Within r2SCAN+SOC, Hf<sub>4</sub>Rh<sub>3</sub>Zn in I4/mmm (remark: doubtful: it includes the strain energy of another functional's geometry) is found to have an E<sub>f</sub> of -0.7 eV per atom.

BaCaAsF in P4/nmm was studied in SevenNet-l3i5+D3(BJ) (machine-learned potential), where its E<sub>f</sub> equals -2.2 eV per atom.

Within vdW-DF2, Cu2InAlSe4 in I-42m (remark: doubtful: it includes the strain energy of another functional's geometry) is found to have an E<sub>f</sub> of -0.5 eV per atom.

Within HSE06 hybrid DFT, AgCu<sub>5</sub>Zn<sub>4</sub> in P4/mmm (remark: doubtful: it includes the strain energy of another functional's geometry) is found to have an E<sub>f</sub> of -0.1 eV per atom.

Lu<sub>8</sub>O<sub>8</sub>H<sub>5</sub>F<sub>3</sub> in R3m was studied in HSE06 hybrid DFT, where its E<sub>f</sub> equals -2.9 eV per atom.

Within DFT-LDA, ordered Cd<sub>0.5</sub>Hg<sub>0.5</sub>Ge<sub>0.5</sub>Si<sub>0.5</sub>P<sub>2</sub> in I-4 is found to have an E<sub>f</sub> of -0.1 eV per atom.

Within r2SCAN+SOC, Pt<sub>5</sub>Zn<sub>4</sub>Ga in P4/mmm (remark: doubtful: it includes the strain energy of another functional's geometry) is found to have an E<sub>f</sub> of -0.6 eV per atom.

Within DFT (PBEsol), Zr<sub>3</sub>Re<sub>8</sub>Al in P3m1 is found to have an E<sub>f</sub> of -0.3 eV per atom.

TiCo<sub>2</sub>Se<sub>3</sub> in P2<sub>1</sub>/m was studied in DFT-LDA (remark: doubtful: it includes the strain energy of another functional's geometry), where its E<sub>f</sub> equals -0.6 eV per atom.

ordered MoReS<sub>2.5</sub>TeSe<sub>0.5</sub> in Pm was studied in PET-MAD-S 1.6 (machine-learned potential) (remark: doubtful: it includes the strain energy of another functional's geometry), where its E<sub>f</sub> equals -0.5 eV per atom.

Within MACE-MPA-0 (machine-learned potential), ordered Ta<sub>0.5</sub>Nb<sub>1.5</sub>TiC<sub>3</sub> in C2/m is found to have an E<sub>f</sub> of -0.7 eV per atom.

Within PET-OMat-S (machine-learned potential), InGa2As2Sb in Cm is found to have an E<sub>f</sub> of -0.2 eV per atom.

Within vdW-DF2, Mg<sub>2</sub>Zn<sub>4</sub>Se<sub>4</sub>TeS in Cm (remark: doubtful: it includes the strain energy of another functional's geometry) is found to have an E<sub>f</sub> of -1.0 eV per atom.

Within HSE06 hybrid DFT, Sc3Rh2PdGa3 in P-62m (remark: doubtful: it includes the strain energy of another functional's geometry) is found to have an E<sub>f</sub> of -1.0 eV per atom.

Co2AlSi2 in P-3m1 was studied in DFT (PBEsol), where its E<sub>f</sub> equals -0.6 eV per atom.

Within DFT-LDA, LaBi3In4O12 in Pm is found to have an E<sub>f</sub> of -1.8 eV per atom.

Mn<sub>3</sub>SiC in I4/mcm was studied in MACE-MPA-0 (machine-learned potential), where its E<sub>f</sub> equals -0.3 eV per atom.

PtZn<sub>8</sub> in I4/mmm was studied in HSE06 hybrid DFT, where its E<sub>f</sub> equals -0.2 eV per atom.

ordered Ta<sub>0.5</sub>Nb<sub>0.5</sub>Pd<sub>6</sub>Zn in I4/mmm was studied in AM05 (remark: doubtful: it includes the strain energy of another functional's geometry), where its E<sub>f</sub> equals -0.5 eV per atom.

Within SCAN+rVV10, MgMnIn<sub>4</sub>S<sub>8</sub> in R3m (remark: doubtful: it includes the strain energy of another functional's geometry) is found to have an E<sub>f</sub> of -1.0 eV per atom.

Within rVV10, ordered Sn<sub>0.25</sub>Ge<sub>1.75</sub>Te in Cm is found to have an E<sub>f</sub> of 0.0 eV per atom.

Within SevenNet-0 (machine-learned potential), LaNi<sub>4</sub>Ga<sub>6</sub> in P-6m2 is found to have an E<sub>f</sub> of -0.5 eV per atom.

Within r2SCAN meta-GGA, ordered BaSe<sub>0.25</sub>S<sub>0.25</sub>Te<sub>0.5</sub> in Pmm2 is found to have an E<sub>f</sub> of -2.2 eV per atom.

In<sub>4</sub>Ga<sub>2</sub>SbP<sub>5</sub> in C2/m was studied in HSE06 hybrid DFT, where its E<sub>f</sub> equals 0.0 eV per atom.

Nb<sub>3</sub>V<sub>3</sub>CoRh in R3 was studied in MS0, where its E<sub>f</sub> equals -0.2 eV per atom.

RuInPb in Imma was studied in HSE06 hybrid DFT, where its E<sub>f</sub> equals 0.1 eV per atom.

ordered La<sub>2</sub>Y<sub>2</sub>Sn<sub>0.5</sub>Ge<sub>1.5</sub>O in Amm2 was studied in r2SCAN meta-GGA, where its E<sub>f</sub> equals -1.6 eV per atom.

Within HSE06 hybrid DFT, Ta3Ni4 in I4/mmm (remark: doubtful: it includes the strain energy of another functional's geometry) is found to have an E<sub>f</sub> of -0.3 eV per atom.

Within PET-MAD-S 1.6+D3(BJ) (machine-learned potential), NaLi<sub>2</sub>LaP<sub>2</sub> in P-3m1 is found to have an E<sub>f</sub> of -1.1 eV per atom.

ZrSnTe<sub>4</sub> in Imma was studied in OFR2 (remark: doubtful: it includes the strain energy of another functional's geometry), where its E<sub>f</sub> equals -0.5 eV per atom.

NiPt<sub>3</sub>Cu<sub>12</sub> in Im-3m was studied in PET-OMat-S (machine-learned potential), where its E<sub>f</sub> equals -0.1 eV per atom.

Within HSE06 hybrid DFT, Nb<sub>5</sub>W<sub>4</sub>Al in P4/mmm (remark: doubtful: it includes the strain energy of another functional's geometry) is found to have an E<sub>f</sub> of -0.1 eV per atom.